compound; symmetry; functional; result
hexagonal CsCr₂OsO₆; P6₃/mcm, no. 193; r2SCAN+U; "density 5.21 g/cm³; energy above competing phases 23 meV/atom"
orthorhombic Zn₂OSe; Pna2₁, no. 33; r2SCAN+rVV10; "density 5.77 g/cm³; energy above competing phases 74 meV/atom; cohesive energy 3.40 eV/atom"
tetragonal CuPtS₂; P4₂/mmc, no. 131; r2SCAN+rVV10; "density 7.52 g/cm³; energy above competing phases 24 meV/atom; cohesive energy 4.48 eV/atom; states at Fermi level 0.42 per eV per atom"
orthorhombic Mg₂Al₂O₅; Imma, no. 74; DFT (r2SCAN); "density 3.60 g/cm³; energy above competing phases 36 meV/atom; cohesive energy 5.91 eV/atom"